Simulation summary

According to HSE06 on r²SCAN geometries, an O atom (bonded to 1 In, 1 Ga and 1 Zn; 3.62 Å from the defect) at an O vacancy (charge +2; the missing O was bonded to 2 In and 1 Ga; nearest metals In at 2.3 Å, In at 2.5 Å, Ga at 3.0 Å, In at 3.2 Å and Ga at 3.4 Å) in InGaZnO4 in the amorphous phase (remark: such values missed their lab check; a learned potential made the glass) has an oxygen-17 quadrupolar coupling C_Q of -4.93 MHz.